r2SCAN run on Pd7Au (space group Fm-3m) finished: per-atom electron population of the occupied Pd(4d) states = 9.3, occupied Pd 4d band center relative to the Fermi level = -2.44 eV, per-atom electron population of the occupied Au(5d) states = 9.7, occupied Au 5d band center relative to the Fermi level = -4.11 eV
r2SCAN+rVV10 run on monoclinic GaCuTe4Cl4 (space group P21/c) finished: per-atom electron population of the occupied Cu(3d) states = 9.8, occupied Cu 3d band center relative to the valence band maximum = -2.14 eV, per-atom electron population of the occupied Ga(4s) states = 0.9, occupied Ga 4s band center relative to the valence band maximum = -9.85 eV, per-atom electron population of the occupied Ga(4p) states = 1.5, per-atom electron population of the occupied Te(5s) states = 1.9
r2SCAN run on orthorhombic Ba-Mg compound Ba3Mg (space group Cmcm) finished: per-atom electron population of the occupied Ba(5p) states = 6.0, occupied Ba 5p band center relative to the Fermi level = -14.62 eV
r2SCAN run on tetragonal yttrium iridium gold carbide (Y2IrAuC) (space group P4/mmm) finished: per-atom electron population of the occupied C(2p) states = 3.4, occupied C 2p band center relative to the Fermi level = -4.21 eV
r2SCAN+rVV10 run on monoclinic C8H11ClCoN3O5P (space group C2/m) finished: per-atom electron population of the occupied Cl(3p) states = 5.6, occupied Cl 3p band center relative to the valence band maximum = -2.84 eV
r2SCAN+rVV10 run on monoclinic La5KC2Cl10 (space group P21/c) finished: per-atom electron population of the occupied K(3p) states = 6.0, occupied K 3p band center relative to the valence band maximum = -14.25 eV, per-atom electron population of the occupied La(5d) states = 1.6, per-atom electron population of the occupied La(4f) states = 0.2, occupied La 4f band center relative to the valence band maximum = -2.47 eV, per-atom electron population of the occupied C(2p) states = 3.1
r2SCAN run on Y2Pd5Ga4 (space group Fmmm) finished: per-atom electron population of the occupied Ga(4p) states = 2.2, occupied Ga 4p band center relative to the Fermi level = -3.29 eV
r2SCAN run on monoclinic palladium platinum antimonide (PdPtSb4) (space group P21/c) finished: per-atom electron population of the occupied Pd(4d) states = 9.2, occupied Pd 4d band center relative to the Fermi level = -3.82 eV, per-atom electron population of the occupied Pt(5d) states = 8.9, occupied Pt 5d band center relative to the Fermi level = -3.97 eV, per-atom electron population of the occupied Sb(5s) states = 1.7, occupied Sb 5s band center relative to the Fermi level = -9.34 eV
r2SCAN run on rhombohedral Sc-Rh-Pt-Sn compound Sc4Rh2PtSn (space group R-3m) finished: per-atom electron population of the occupied Sc(3d) states = 1.8, occupied Sc 3d band center relative to the Fermi level = -2.59 eV, per-atom electron population of the occupied Rh(4d) states = 8.5, occupied Rh 4d band center relative to the Fermi level = -2.51 eV, per-atom electron population of the occupied Pt(5d) states = 9.0, occupied Pt 5d band center relative to the Fermi level = -4.08 eV
r2SCAN+rVV10 run on monoclinic C16H19NO4 (space group P21) finished: per-atom electron population of the occupied C(2p) states = 2.8, occupied C 2p band center relative to the valence band maximum = -5.21 eV, per-atom electron population of the occupied H(1s) states = 0.6, occupied H 1s band center relative to the valence band maximum = -5.40 eV, per-atom electron population of the occupied O(2p) states = 4.3, occupied O 2p band center relative to the valence band maximum = -4.94 eV
r2SCAN run on orthorhombic cobalt nickel germanide (CoNiGe2) (space group Pmc21) finished: per-atom electron population of the occupied Co(3d) states = 8.0, occupied Co 3d band center relative to the Fermi level = -1.87 eV, per-atom electron population of the occupied Ni(3d) states = 8.9, occupied Ni 3d band center relative to the Fermi level = -2.40 eV, per-atom electron population of the occupied Ge(4s) states = 1.5, occupied Ge 4s band center relative to the Fermi level = -9.02 eV
r2SCAN run on Sr3Pd2Al (space group P21/c) finished: per-atom electron population of the occupied Pd(4d) states = 9.6, occupied Pd 4d band center relative to the Fermi level = -3.06 eV, per-atom electron population of the occupied Al(3p) states = 2.5, occupied Al 3p band center relative to the Fermi level = -2.32 eV